formula; case; theory; remark; result
TaN(100) (cubic, clean, distorted); "C atom (bonded to 3 F and C; one of 2 alike) of intact adsorbed hexafluoroacetylacetone (enol), coverage 0.65 × 10¹⁴ cm⁻²"; r2SCAN on r2SCAN+rVV10 geometries; "the thin slab distorts; the surface is metastable, as it has a lower form"; "ground-state QTAIM charge of C 1.77 e; Bader charge on C in the core-hole state, including the charge of the hole 0.76 e; ΔN_Bader of the adsorbate (core-hole state minus ground state, overestimates charge transfer) 0.57; range of initial-state C 1s core-level shifts among like atoms (max − min) 0.35 eV"
aqueous ligand substitution [Sb(OH)6]⁻ + H2O2 → [Sb(HO2)(OH)5]⁻ + H2O; ligand, in any protonation state: peroxide; ωB97M-V/SMD//B3LYP-D4 with 12 explicit outer waters plus a DLPNO-CCSD(T) correction found without them; not checked against measurements, and ωB97M-V/SMD's mean absolute error on binding constants is 1.8 log units; log10 equilibrium constant (25 °C) 1.9
gas-phase reaction AsMe3 + NH3 → AsMe2(NH2) + CH4; -; ωB97M-V//PBE0-D3(BJ); "not checked against measurements; the barrier from the reactants' complex may be much higher"; "enthalpy of activation, ΔH‡, at T = 298 K for a single step, with separated reactants as the zero of enthalpy 255.9 kJ mol⁻¹; Δ‡G (one step, 298 K, 1 bar, from separated reactants) 296 kJ mol⁻¹; Δ‡G (one step, 500 K, 1 bar, from separated reactants) 323 kJ mol⁻¹; Δ‡G (one step, 700 K, 1 bar, from separated reactants) 349 kJ mol⁻¹"
wurtzite GaN doped with 33.3% In on the cation sites; no applied stress, one SQS realization with cell contents Ga32In16N48; HSE06; not checked against measurements; "ε_⊥^S (static, E ⊥ c) 10.15; static dielectric constant parallel to c at constant strain, ε_∥^S 11.31"
(0001) surface of α-Al2O3 with 10.2 HCl per nm² adsorbed on the clean surface; removal of one surface atom as H2O(g), 1.37 nm² supercell; RPBE//r2SCAN+rVV10; "not checked against measurements; a rebuilt layer, which a real surface needn't reach; an upper bound"; energy of removal at the most favourable site found, using surface ligands where any are needed 1.03 eV
wurtzite-structure GaN containing 2.08 at.% lithium and 4.17 at.% silicon relative to total cations; no applied stress, one SQS realization with cell contents Ga45Si2LiN48; HSE06; not checked against measurements; "lattice parameter a 3.175 Å; unit-cell edge c 5.160 Å"
CH3CN + O → CH2CN + OH reaction with all species adsorbed on Cu(111); -; harmonic transition-state theory on r2SCAN+rVV10//rev-vdW-DF2; the same calculation in rev-vdW-DF2 missed its lab check on barriers; log10 of the backward rate constant in site⁻¹ s⁻¹ at 300 °C and unit coverages 9.5
antipolar Pbca polymorph of ZrO2 containing 12.5% lanthanum in its cation sublattice and 6.25% fluorine in its anion sublattice; no applied stress, one SQS realization with cell contents Zr28La4O60F4; r2SCAN+rVV10; -; volume per cation site 35.37 Å^3